Computed values

ordered TaFe2Ga0.5Al0.5 (space group P4/mmm) | DFT-PBEsol | crystallographic density D_x 11.35 g/cm^3 | decomposition energy ΔE_d (compound minus competing phases) 0 meV per atom
Nb2RhC (space group R-3m), (10-14) surface | DFT-PBEsol | specific surface energy 2.0 J/m^2
Rb3Bi4O12 (space group Im-3m) | DFT-r2SCAN (remark: the magnetic order is undecided) | maximum atomic magnetic moment μ_max 0.13 μ_B | saturation magnetization 0.06 T | abs((N_↑ − N_↓)/(N_↑ + N_↓)) at E_F 84 % | energy of the lowest non-ferromagnetic order relative to the ferromagnetic state 4 meV per magnetic atom
Ba2Hf7O16 (space group R-3) | DFT-r2SCAN | lattice contribution to the thermal conductivity along a at 300 K (Boltzmann transport, r2SCAN functional) 3.89 W/m·K | b-axis κ_l at T = 300 K obtained by solving the BTE with the r²SCAN functional 3.89 W/m·K | κ_L,c(300 K) from DFT (r2SCAN) + phonon BTE 6.12 W/m·K | cutoff MFP giving half of the total lattice thermal conductivity at 300 K by the BTE with the r2SCAN meta-GGA 28.1 nm | Tr(κ_L)/3 of the isotopically pure material at 300 K (BTE, r2SCAN functional) 4.64 W/m·K | four-phonon contribution to the total scattering rate of heat-carrying phonons at 300 K (BTE, r2SCAN) 8.0 %
NaTaO2 (space group P-6m2), temperature: 300 | Boltzmann equation in PET-MAD, on a structure that the potential relaxed and DFT didn't | MLIP-BTE ⟨κ_lat⟩ at 300 K 43.83 W/m·K | κ_L along the highest-κ_L direction (BTE, MLIP, 300 K) 61.51 W/m·K | smallest eigenvalue of κ_lat (ML potential, phonon BTE, T = 300 K) 8.47 W/m·K | anisotropy factor κ_lat(max)/κ_lat(min) at T = 300 K from the BTE with MLIP force constants 7.26 | average isotopically pure lattice thermal conductivity at 300 K (BTE, machine-learning potential) 43.84 W/m·K | average fractional linewidth Γ/ω at T = 300 K from the phonon BTE with an ML potential 0.90 %
NiHf3S6 (space group R-3) | Boltzmann transport at a constant relaxation time (r2SCAN's bands fitted to HSE06's, with spin-orbit coupling) | power factor S²σ at optimal hole doping at 300 K for a relaxation time of 10 fs 20.1 μW/(cm K²) | maximum p-type power factor along the best axis at 300 K (τ = 10 fs) 29.4 μW/(cm K²) | undoped Seebeck coefficient at 300 K -2 uV/K | electron conductivity effective mass m*_c (n = 10²⁰ cm⁻³, T = 300 K) 0.32 m_0 | n-type Seebeck coefficient S (CRTA, n = 10²⁰ cm⁻³, T = 300 K) -67 uV/K | transport effective mass of holes for p = 10²⁰ cm⁻³ at 300 K 0.56 m_0
(101)-oriented CuPtO2 surface (space group Pmna) | r2SCAN+rVV10 | specific surface energy 1.8 J/m^2
(01-14)-oriented ordered Mg0.5Cd0.5I2 surface (space group P-3m1) | r2SCAN+rVV10 | specific surface energy 0.2 J/m^2
KNaPd3PtSe6 (space group P3m1) | r2SCAN+rVV10 | formation enthalpy -0.7 eV/atom
PtS (space group P42/m) | DFT-HSE06 | magnetic moment 0.0 Bohr magnetons per atom
GdLu3O6 (space group Pm) | DFT-r2SCAN (remark: the magnetic order is undecided) | maximum atomic magnetic moment μ_max 6.84 μ_B | saturation magnetization 0.21 T | energy of the lowest non-ferromagnetic order relative to the ferromagnetic state -2 meV per magnetic atom
AlSi4C4N (space group R3m) | DFT-HSE06 | calculated E_g 3.3 eV